Computed values

Calculations on the reaction SiH2(NEt2)2 → C8H21N2Si* + H* (by C-H scission; SiH2(NEt2)2 = bis(diethylamino)silane) at a full inhibitor layer of butanethiol (bound by BuSH → C4H9S* + ½ H2; 6.1 per nm²), less one molecule per cell, on clean (111) surface of copper (1.48 nm² supercell) with r2SCAN+rVV10 (remark: an unconfirmed saddle) yield a transition-state Bader charge of the reacting Cu atom of 0.18 e, a transition-state Bader charge of the reacting C atom of -0.19 e and a transition-state Bader charge of the reacting H atom of -0.12 e.